Calculated properties

When SrY2Te8Se2 [#115] is calculated with vdW-DF3-opt2, the calculated band gap is 0.00 eV.
When HgGa2S2 [R-3m] is calculated with HSE, the calculated band gap is 0.55 eV.